Simulation summary

Calculations on ZrCl₄ on Si(100)-(2×1) with each dimer atom capped by a single F (molecular adsorption, coverage 0.85 nm⁻²) with r2SCAN+rVV10 (remark: at best metastable, as a reacted form is lower in r2SCAN+rVV10) yield a surface distortion energy of 0.12 eV, an adsorbate deformation energy of 0.09 eV, an interaction energy of adsorbate and substrate frozen in their adsorbed geometries of -0.89 eV, an adsorption energy contribution from nonlocal vdW correlation of -0.47 eV, a change in vibrational zero-point energy (ZPE) due to adsorption of 0.02 eV and a highest harmonic wavenumber of the adsorbate of 419 cm-1. Calculations on Cr(CO)₆ on the bare iridium (111) surface (molecular adsorption, coverage 0.98 nm⁻²) with r2SCAN+rVV10 (remark: at best metastable, as a reacted form is lower in r2SCAN+rVV10) yield a surface distortion energy of 0.00 eV, an adsorbate deformation energy of 0.02 eV, an interaction energy of adsorbate and substrate frozen in their adsorbed geometries of -0.57 eV and an adsorption energy contribution from nonlocal vdW correlation of -0.48 eV. With r2SCAN+rVV10, we obtain for AlMe3 adsorbed on amorphous Al2O3 with 7.2 F per nm² (coverage 0.90 per nm², intact) (remark: partly dissociated, with a bond stretched by over 18%; one small patch, and a learned potential made the glass; the surface is metastable, as it has a lower form; at best metastable, as a reacted form is lower in r2SCAN+rVV10; a bond of the surface opens) a surface distortion energy of 1.88 eV, an adsorbate deformation energy of 2.92 eV, an interaction energy of adsorbate and substrate frozen in their adsorbed geometries of -6.26 eV and an adsorption energy contribution from nonlocal vdW correlation of -0.24 eV. Calculations on SiMe3(NHSiMe3) adsorbed on α-cristobalite SiO2(101) with 2.4 OSiMe3 and 2.4 OH per nm² (molecular adsorption, coverage 0.61 nm⁻²) with r2SCAN+rVV10 (remark: one of several forms of this termination) yield a surface distortion energy of 0.02 eV, an adsorbate deformation energy of 0.01 eV, an interaction energy of adsorbate and substrate frozen in their adsorbed geometries of -0.54 eV and an adsorption energy contribution from nonlocal vdW correlation of -0.42 eV. With r2SCAN+rVV10, we obtain for TiF₄ adsorbed at the bare (1̄11) face of monoclinic ZrO₂ (molecular adsorption, coverage 0.75 nm⁻²) a surface distortion energy of 2.77 eV, an adsorbate deformation energy of 3.15 eV, an interaction energy of adsorbate and substrate frozen in their adsorbed geometries of -8.89 eV, an adsorption energy contribution from nonlocal vdW correlation of -0.42 eV, a change in vibrational zero-point energy (ZPE) due to adsorption of 0.05 eV and a highest harmonic wavenumber of the adsorbate of 748 cm-1. With r2SCAN+rVV10, we obtain for atomic O adsorbed on fluorinated rutile GeO2(110), with 5.6 terminal F and 5.6 bridging F per nm² (0.93 adsorbates per nm²) a surface distortion energy of 2.41 eV, an interaction energy of adsorbate and substrate frozen in their adsorbed geometries of -2.90 eV, an adsorption energy contribution from nonlocal vdW correlation of -0.13 eV, a change in vibrational zero-point energy (ZPE) due to adsorption of 0.10 eV and a highest harmonic wavenumber of the adsorbate of 1011 cm-1. With r2SCAN+rVV10, we obtain for TiCl₄ on hydroxylated monoclinic HfO₂(1̄11) with 2.3 terminal and 2.3 bridging OH per nm² (molecular adsorption, coverage 0.76 nm⁻²) (remark: a bond of the surface opens) a surface distortion energy of 2.33 eV, an adsorbate deformation energy of 2.65 eV, an interaction energy of adsorbate and substrate frozen in their adsorbed geometries of -7.43 eV, an adsorption energy contribution from nonlocal vdW correlation of -0.60 eV, a change in vibrational zero-point energy (ZPE) due to adsorption of 0.03 eV and a highest harmonic wavenumber of the adsorbate of 800 cm-1. With r2SCAN+rVV10, we obtain for AlMe2Cl adsorbed on bare GaSb(110) (coverage 0.63 per nm², intact) a surface distortion energy of 0.27 eV, an adsorbate deformation energy of 0.66 eV, an interaction energy of adsorbate and substrate frozen in their adsorbed geometries of -2.31 eV and an adsorption energy contribution from nonlocal vdW correlation of -0.34 eV. Calculations on CH2F2 adsorbed on Ru(0001), with a full layer of H in fcc hollows (coverage 0.99 per nm², intact) with r2SCAN+rVV10 yield a surface distortion energy of 0.00 eV, an adsorbate deformation energy of 0.00 eV, an interaction energy of adsorbate and substrate frozen in their adsorbed geometries of -0.24 eV, an adsorption energy contribution from nonlocal vdW correlation of -0.17 eV, a change in vibrational zero-point energy (ZPE) due to adsorption of 0.01 eV and a highest harmonic wavenumber of the adsorbate of 3097 cm-1. Calculations on iPrOH adsorbed on bare Cu(111) (molecular adsorption, coverage 1.14 nm⁻²) with r2SCAN+rVV10 yield a surface distortion energy of 0.04 eV, an adsorbate deformation energy of 0.03 eV, an interaction energy of adsorbate and substrate frozen in their adsorbed geometries of -0.78 eV and an adsorption energy contribution from nonlocal vdW correlation of -0.32 eV. Calculations on hexafluorobutadiene adsorbed on Si0.5Ge0.5(100)-(2×1), with one H on each dimer atom (molecular adsorption, coverage 0.82 nm⁻²) with r2SCAN+rVV10 (remark: one random arrangement of the alloy; at best metastable, as a reacted form is lower in r2SCAN+rVV10) yield a surface distortion energy of 0.01 eV, an adsorbate deformation energy of 0.00 eV, an interaction energy of adsorbate and substrate frozen in their adsorbed geometries of -0.35 eV and an adsorption energy contribution from nonlocal vdW correlation of -0.26 eV. Calculations on hydroxylated anatase TiO₂(001) (4.7 terminal OH per nm²) with adsorbed BF₃ (molecular adsorption, coverage 0.78 nm⁻²) with r2SCAN+rVV10 (remark: the real surface's reconstruction is left out) yield a surface distortion energy of 0.44 eV, an adsorbate deformation energy of 1.31 eV, an interaction energy of adsorbate and substrate frozen in their adsorbed geometries of -2.75 eV, an adsorption energy contribution from nonlocal vdW correlation of -0.15 eV, a change in vibrational zero-point energy (ZPE) due to adsorption of 0.02 eV and a highest harmonic wavenumber of the adsorbate of 1197 cm-1. Calculations on SF₆ on clean Ta-terminated θ-TaN(0001) (molecular adsorption, coverage 1.12 nm⁻²) with r2SCAN+rVV10 (remark: the surface is metastable, as it has a lower form; at best metastable, as a reacted form is lower in r2SCAN+rVV10) yield a surface distortion energy of 0.00 eV, an adsorbate deformation energy of 0.00 eV, an interaction energy of adsorbate and substrate frozen in their adsorbed geometries of -0.25 eV and an adsorption energy contribution from nonlocal vdW correlation of -0.21 eV. Calculations on HCl on pristine freestanding graphene (molecular adsorption, coverage 0.77 nm⁻²) with r2SCAN+rVV10 yield a surface distortion energy of 0.00 eV, an adsorbate deformation energy of 0.00 eV, an interaction energy of adsorbate and substrate frozen in their adsorbed geometries of -0.16 eV, an adsorption energy contribution from nonlocal vdW correlation of -0.08 eV, a change in vibrational zero-point energy (ZPE) due to adsorption of 0.02 eV and a highest harmonic wavenumber of the adsorbate of 2879 cm-1. With r2SCAN+rVV10, we obtain for acetone adsorbed on TiN(111), with a full layer of O in the places of the next N (coverage 1.08 per nm², intact) (remark: an idealized termination; a bond of the surface opens) a surface distortion energy of 1.47 eV, an adsorbate deformation energy of 0.14 eV, an interaction energy of adsorbate and substrate frozen in their adsorbed geometries of -2.36 eV and an adsorption energy contribution from nonlocal vdW correlation of -0.15 eV. With r2SCAN+rVV10, we obtain for AlCl₃ on the bare cobalt (0001) surface (molecular adsorption, coverage 1.19 nm⁻²) (remark: at best metastable, as a reacted form is lower in r2SCAN+rVV10) a surface distortion energy of 0.46 eV, an adsorbate deformation energy of 0.98 eV, an interaction energy of adsorbate and substrate frozen in their adsorbed geometries of -3.34 eV, an adsorption energy contribution from nonlocal vdW correlation of -0.51 eV, a change in vibrational zero-point energy (ZPE) due to adsorption of 0.00 eV and a highest harmonic wavenumber of the adsorbate of 438 cm-1. With r2SCAN+rVV10, we obtain for MgCp2 adsorbed on fluorinated β-Ga2O3(010), with 2.9 terminal F and 8.7 bridging F per nm² (molecular adsorption, coverage 0.73 nm⁻²) (remark: partly dissociated, with a bond stretched by over 18%; the surface is metastable, as it has a lower form; a bond of the surface opens) a surface distortion energy of 4.01 eV, an adsorbate deformation energy of 4.79 eV, an interaction energy of adsorbate and substrate frozen in their adsorbed geometries of -12.25 eV and an adsorption energy contribution from nonlocal vdW correlation of -0.78 eV. With r2SCAN+rVV10, we obtain for H₂S/RuAl(110), clean surface (molecular adsorption, coverage 1.00 nm⁻²) (remark: at best metastable, as a reacted form is lower in r2SCAN+rVV10) a surface distortion energy of 0.19 eV, an adsorbate deformation energy of 0.01 eV, an interaction energy of adsorbate and substrate frozen in their adsorbed geometries of -1.51 eV, an adsorption energy contribution from nonlocal vdW correlation of -0.22 eV, a change in vibrational zero-point energy (ZPE) due to adsorption of 0.10 eV and a highest harmonic wavenumber of the adsorbate of 2454 cm-1. Calculations on N2H4 adsorbed on bare Mo(110) (coverage 0.89 per nm², intact) with r2SCAN+rVV10 yield a surface distortion energy of 0.14 eV, an adsorbate deformation energy of 0.27 eV, an interaction energy of adsorbate and substrate frozen in their adsorbed geometries of -2.30 eV, an adsorption energy contribution from nonlocal vdW correlation of -0.30 eV, a change in vibrational zero-point energy (ZPE) due to adsorption of 0.07 eV and a highest harmonic wavenumber of the adsorbate of 3465 cm-1. Calculations on EtNH2 adsorbed on bare W(110) (molecular adsorption, coverage 0.88 nm⁻²) with r2SCAN+rVV10 yield a surface distortion energy of 0.13 eV, an adsorbate deformation energy of 0.02 eV, an interaction energy of adsorbate and substrate frozen in their adsorbed geometries of -1.74 eV and an adsorption energy contribution from nonlocal vdW correlation of -0.31 eV. With r2SCAN+rVV10, we obtain for H₂S/hydroxylated bixbyite In₂O₃(111), bridging OH density 3.4 nm⁻² (molecular adsorption, coverage 0.56 nm⁻²) (remark: at best metastable, as a reacted form is lower in r2SCAN+rVV10) a surface distortion energy of 0.06 eV, an adsorbate deformation energy of 0.04 eV, an interaction energy of adsorbate and substrate frozen in their adsorbed geometries of -0.72 eV, an adsorption energy contribution from nonlocal vdW correlation of -0.15 eV, a change in vibrational zero-point energy (ZPE) due to adsorption of 0.06 eV and a highest harmonic wavenumber of the adsorbate of 2602 cm-1. Calculations on H₂O on the bare nickel (100) surface (molecular adsorption, coverage 1.04 nm⁻²) with r2SCAN+rVV10 yield a surface distortion energy of 0.09 eV, an adsorbate deformation energy of 0.03 eV, an interaction energy of adsorbate and substrate frozen in their adsorbed geometries of -0.90 eV, an adsorption energy contribution from nonlocal vdW correlation of -0.16 eV, a change in vibrational zero-point energy (ZPE) due to adsorption of 0.08 eV and a highest harmonic wavenumber of the adsorbate of 3759 cm-1. Calculations on tBuOH adsorbed on bare CoSi2(111), ending in a Si-Co-Si trilayer (molecular adsorption, coverage 0.91 nm⁻²) with r2SCAN+rVV10 yield a surface distortion energy of 0.06 eV, an adsorbate deformation energy of 0.15 eV, an interaction energy of adsorbate and substrate frozen in their adsorbed geometries of -1.16 eV and an adsorption energy contribution from nonlocal vdW correlation of -0.37 eV. With r2SCAN+rVV10, we obtain for H₂O₂ on bare NiSi(010), Miller indices referred to the Pnma cell with b as the short axis (molecular adsorption, coverage 0.89 nm⁻²) (remark: the thin slab distorts; the surface is metastable, as it has a lower form; at best metastable, as a reacted form is lower in r2SCAN+rVV10) a surface distortion energy of 0.04 eV, an adsorbate deformation energy of 0.11 eV, an interaction energy of adsorbate and substrate frozen in their adsorbed geometries of -1.09 eV, an adsorption energy contribution from nonlocal vdW correlation of -0.19 eV, a change in vibrational zero-point energy (ZPE) due to adsorption of -0.02 eV and a highest harmonic wavenumber of the adsorbate of 3188 cm-1.